Measurements on Al2O3 (C2/m) find a density of 3.69 g/cm³ (θ). Measurements on Al2O3 (phase not stated) find a cohesive energy of 6.389 eV per atom (atomization enthalpy at 298 K, thermochemical cycle). According to DFT (r2SCAN), θ-Al₂O₃ has a calculated density of 3.62 g cm⁻³, an E_compound − E_competing phases of 21 meV/atom and a cohesive energy of 6.43 eV/atom.
At the the study of a defect (r²SCAN+rVV10, against HSE06's band edges) level, Hᵢ in S2 Te1 in #166 shows a defect formation energy at mid-gap under the most favorable growth conditions of -0.02 eV.
According to r²SCAN+U+rVV10, CuC₄H₄O₄·H₂O in #31 (remark: the magnetic order is undecided) has a magnetic moment of 0.06 μB/atom.
According to DFT (r2SCAN), LiNbO3-type ZnSnO₃ in #161 has a formation enthalpy of -1.74 eV/atom.
At the r²SCAN, from the Fermi surface level, Al4 Co1 Pr1 in #51 shows an average plasma frequency ω_p of 1.93 eV.
According to r²SCAN+rVV10, a (202̄1) slab of Ir3 Si2 Th1 in #191 has a surface energy of 1.97 J/m^2.
According to r²SCAN+rVV10, NaGaP in C2/m has a calculated density of 3.25 g cm⁻³, an E_compound − E_competing phases of -4 meV/atom and a cohesive energy of 3.06 eV/atom.
According to r²SCAN with independent particles and HSE06's gap, at long wavelengths, BaSr2O3 in P-3m1 (gap: HSE06, wavelength: 589, thickness: 500) has a static refractive index in the independent-particle approximation of 1.87 and an IPA birefringence Δn(0) in the static limit of 0.001.
According to r²SCAN+U, ZnMo2O4 in Fd-3m has an atomic volume of 12.0 Å³/atom.
According to r²SCAN+rVV10, In11 Sr3 in #71 has a calculated density of 6.49 g cm⁻³, a cohesive energy of 2.92 eV/atom and a density of states at the Fermi energy of 0.35 per eV per atom.
At the DFT (r2SCAN) level, Ba1 Ge1 Zn1 in #194 shows a formation enthalpy of -0.60 eV/atom.
At the r²SCAN+rVV10 level, BaAg2SiS4 in I222 shows a calculated density of 4.67 g cm⁻³, an E_compound − E_competing phases of -25 meV/atom and a cohesive energy of 4.28 eV/atom.
According to DFT (r2SCAN), Be15MnS16 in I-43m has an atomic volume of 14.9 Å³/atom.
Measurements on VP (P63/mmc) find a density of 5 g/cm³ (X-ray). At the r²SCAN+rVV10 level, NiAs-type VP shows a calculated density of 4.91 g cm⁻³, an E_compound − E_competing phases of -59 meV/atom, a cohesive energy of 5.17 eV/atom and a density of states at the Fermi energy of 0.38 per eV per atom.
At the DFT (r2SCAN) level, the (100) surface of Cu2GeTe2Se in Imm2 shows a surface energy of 0.37 J/m^2.
At the the study of a defect in DD-RSH-CAM (with r²SCAN+rVV10's lattice and size correction) level, Brᵢ in Cd3 S2 Te1 in #43 shows a DD-RSH-CAM donor transition level below the conduction band minimum of 0.47 eV, an E_A − E_VBM of the defect (DD-RSH-CAM) of 1.63 eV and a deepest defect level from the nearest band edge (DD-RSH-CAM) of 0.47 eV.